Computed values

## 4H-SiC (P63mc), N on C's site next to Sc on Si's site, 4H polytype, charge 0, on the C site with 4 Si at 1.88 to 1.90 Å and the Si site with 4 C at 1.88 to 1.89 Å
r2SCAN results
remark: such values missed their lab check
initial-state Si 2p binding-energy shift from the perfect crystal (mean over 3 atoms 2.3 Å from the defect's centre): 0.57 eV
initial-state C 1s binding-energy shift from the perfect crystal (mean over 2 atoms 2.7 Å from the defect's centre, the lower in value of 2 sorts there): -0.92 eV
initial-state C 1s binding-energy shift from the perfect crystal (one atom 2.7 Å from the defect's centre, the higher in value of 2 sorts there): -0.83 eV
initial-state C 1s binding-energy shift from the perfect crystal (one atom 2.8 Å from the defect's centre): 0.43 eV
initial-state C 1s binding-energy shift from the perfect crystal (one atom 3.1 Å from the defect's centre): 0.24 eV
initial-state Si 2p binding-energy shift from the perfect crystal (mean over 2 atoms 3.3 Å from the defect's centre): -0.12 eV